Computed values

| compound | case | method | remark | net W growth per cycle at 300 °C [atoms/nm²] | net W growth per cycle at 400 °C [atoms/nm²] |
|---|---|---|---|---|---|
| W deposition on an W(110) substrate by thermal ALD with sequential exposures to WBr5 and then CH3OH | doses: 10 Pa for 2 s then 100 Pa for 10 s, with 5 s purges | a mean-field microkinetic model on optB88-vdW//rev-vdW-DF2 (worse than guessing on published processes) | this model missed its lab check; saturation is unsure, as dense layers rebuild the surface; no growth of W, with solid C favoured; that may be false, as this functional puts deposition too far uphill | 0.00 | 0.0060 |